Computed values

[DFT (PBE)] TaMoSe4 [P-6m2], neutral H interstitial defect, 24-atom cell, chemical potentials of the pure elements (remark: doubtful: it includes the strain energy of another functional's geometry): E_f = -0.84 eV
[SevenNet-l3i5+D3(BJ) (machine-learned potential)] Sr2SnS4 [Ama2], neutral Sr monovacancy (7-fold site), 28-atom cell, chemical potentials of the pure elements: E_f = 6.08 eV